{"formula": "hafnium zirconium niobium oxide (Hf₂ZrNbO₈)", "sg": "#25", "xc": "PBEsol", "lattice constant a [Å]": 3.556, "lattice constant b [Å]": 3.556, "lattice constant c [Å]": 10.19, "density [g/cm³]": 8.622, "mean distance to the nearest neighbour [Å]": 2.057, "shortest distance from Zr to its first shell of neighbours [Å]": 2.070}
{"formula": "indium aluminum arsenide (In₃Al₂As₅)", "sg": "#8", "case": "-0.75% biaxial strain parallel to (001)", "xc": "SevenNet-0 (machine-learned potential)", "energy relative to the unstrained cell [meV/atom]": 0.752, "mean in-plane stress, positive in tension [GPa]": -0.595}